r²SCAN+rVV10 gives SrSc2Te4 [Pnma] a hole mass (along a) of 0.22 m_e, a hole mass (along c) of 0.67 m_e and a hole mass (along b) of 1.5 m_e.
r²SCAN+U gives FeScF5 [P2_1/c] an electron density of states mass of 19 m_e, an effective density of conduction states at 300 K of 2.1e+21 per cm³, a distance to the next conduction band of its spin of 0.04 eV, a hole density of states mass of 23 m_e, an effective density of valence states at 300 K of 2.9e+21 per cm³ and a distance to the next valence band of its spin of 0.04 eV.
r2SCAN gives La3CuGa [P2_1/m] a states at the Fermi level of 0.80 per eV per atom.
r2SCAN predicts that BiScIn2O6 [R3] has an electrons per atom (filled shells, Bi 6s) of 1.8, a band centre from the valence band top (filled shells, Bi 6s) of -8.13 eV, an electrons per atom (filled shells, Bi 6p) of 1.3, a band centre from the valence band top (filled shells, Bi 6p) of -3.89 eV, an electrons per atom (filled shells, Sc 3d) of 1.1 and a band centre from the valence band top (filled shells, Sc 3d) of -3.06 eV.
r²SCAN+rVV10 shifted to the HSE06 gap predicts that CsCrP2Se5S2 [C2] has a refractive index at long wavelengths of 2.43, an electronic permittivity of 5.92, a refractive index at 589 nm of 2.65, a birefringence at long wavelengths of 0.243, a birefringence at 589 nm of 0.361 and an onset of direct absorption at 1 per μm of 2.67 eV.
r2SCAN predicts that Na3In3RuO8 [R-3m] has a volume of 13 Å³/atom.
r2SCAN gives Pt3O4 [Pm-3n] an elastic constant (C11) of 347 GPa, an elastic constant (C12) of 187 GPa and an elastic constant (C44) of 52.9 GPa.
r²SCAN+rVV10 shifted to the HSE06 gap predicts that C6H6IKO4S [P2_1/c] has a refractive index at long wavelengths of 1.76, an electronic permittivity of 3.09, a refractive index at 589 nm of 1.80, a birefringence at long wavelengths of 0.073, a birefringence at 589 nm of 0.083 and a Abbe number of 25.
r²SCAN+rVV10 predicts that C8H12Br2N5ORe [P-1] has a mean Bader charge (Re) of 1.87 e, a mean Bader charge (C) of 0.51 e, a mean Bader charge (O) of -0.49 e, a mean Bader charge (N) of -1.13 e, a mean Bader charge (H) of 0.12 e and a mean Bader charge (Br) of -0.60 e.
r²SCAN+rVV10 predicts that LaGeBi [Cmcm] has a nearest neighbours (Ge–Ge) of 2.62 Å, a nearest neighbours (Bi–Bi) of 3.10 Å and a nearest neighbours (La–Ge) of 3.24 Å.
r2SCAN predicts that TmZnSn2 [P4/nmm] has a mean interband ε2 from 800 to 2500 nm of 28.
r2SCAN gives AgNbF6 [P-31c] a mean Bader basin volume (Ag) of 20.5 Å³, a mean Bader basin volume (Nb) of 8.5 Å³ and a mean Bader basin volume (F) of 16.2 Å³.